DFT results

crystal, space group, case, theory, remark, result
Al3 Cl12 Dy1, "P3_112, No. 151", "Si(Al), site 6c at 0.03 0.44 0.27", hybrid DFT (HSE06), further charges may be stable; 4f levels left out, trap level Et − Ev (1+/1-) 3.93 eV; trap depth Ec − Et (1+/1-) 1.77 eV
monoclinic ZrO2, P21/c, N on O's site next to Ti on Zr's site, DFT (r2SCAN), N_O–Ti_Zr(+7) may not be converged; N_O–Ti_Zr(+5) may not be converged, trap level Et − Ev (7+/5+) -0.52 eV
As1 Cd1 Cs1 Se3, "P2_1/c, No. 14", Sn(As), r2SCAN+rVV10 with HSE06 band edges, -, trap level Et − Ev (0/1-) 1.25 eV; trap depth Ec − Et (0/1-) 1.58 eV
RbCdCl3 (rubidium cadmium chloride), "Pnma, No. 62", Cl(i), hybrid DFT (HSE06), -, trap level Et − Ev (1+/0) 2.01 eV; trap depth Ec − Et (1+/0) 3.11 eV; trap level Et − Ev (0/1-) 2.05 eV; trap depth Ec − Et (0/1-) 3.07 eV
Al1 As1 Cd1 Se1, "R3m, No. 160", Vac(As), r2SCAN+rVV10 with HSE06 band edges, further charges may be stable, trap level Et − Ev (3+/1+) 0.35 eV; trap depth Ec − Et (3+/1+) 1.66 eV; trap level Et − Ev (1+/0) 1.13 eV; trap depth Ec − Et (1+/0) 0.88 eV; trap level Et − Ev (0/1-) 1.46 eV; trap depth Ec − Et (0/1-) 0.55 eV
HfAs2O7 (hafnium pyroarsenate), "P2_1/c, No. 14", "Vac(O), site 4e at 0.46 0.07 0.36", DD-RSH-CAM, further charges may be stable, trap level Et − Ev (2+/0) 3.89 eV; trap depth Ec − Et (2+/0) 4.98 eV
Si2N2O (disilicon dinitride oxide), "Cmc2_1, No. 36", Vac(N), DFT (r2SCAN), v_N can rearrange into a lower defect, trap level Et − Ev (1-/2-) 5.38 eV
Cd2 Ge1 P4, "Pnma, No. 62", Vac(Ge), hybrid DFT (HSE06), further charges may be stable, trap level Et − Ev (2+/0) 0.39 eV; trap depth Ec − Et (2+/0) 0.88 eV